Simulation summary

Formula, Symmetry, expt., Theory, Result
IrTbSe3, No. 63, -, r2SCAN+rVV10, density 9.56 g/cm³; energy above competing phases 51 meV/atom
IrPS, P213, "IrPS (pyrite type): density = 9.4 g/cm³ (298 K, X-ray density)", r2SCAN+rVV10, density 9.38 g/cm³; energy above competing phases 14 meV/atom; cohesive energy 5.62 eV/atom
TiCsO2, No. 122, -, r2SCAN+U, density 4.62 g/cm³; energy above competing phases 99 meV/atom
ZnIrHf2, No. 225, -, DFT-r2SCAN, density 14.46 g/cm³; energy above competing phases 118 meV/atom; cohesive energy 5.90 eV/atom; states at Fermi level 0.90 per eV per atom
η-carbide-type Ni2Hf4O, -, -, DFT-r2SCAN, density 12.88 g/cm³; energy above competing phases 11 meV/atom; cohesive energy 6.47 eV/atom; states at Fermi level 0.63 per eV per atom
Ti4Ge4BiSb3, P4/nmm, -, DFT-r2SCAN, density 7.64 g/cm³; energy above competing phases 48 meV/atom; cohesive energy 4.08 eV/atom; states at Fermi level 0.42 per eV per atom
CuAg24Sr7F48, No. 6, -, DFT-r2SCAN, density 5.38 g/cm³; energy above competing phases 62 meV/atom; cohesive energy 3.59 eV/atom; states at Fermi level 0.11 per eV per atom
trisodium orthoborate, No. 14, -, DFT-r2SCAN, density 2.54 g/cm³; energy above competing phases -73 meV/atom; cohesive energy 4.70 eV/atom